First-principles data

monoclinic HfO2, As(Hf), spin state with total moment 0 μB for defect charge -3 and 1 μB for defect charge -4 / HISS (remark: one charge is never the lowest (negative U); the same atoms are lower as another defect; a lower electronic state was found; it has rearranged away from the named sites; such values missed their lab check) / relaxation energy (charge -3, from the geometry of charge -4): 3.13 eV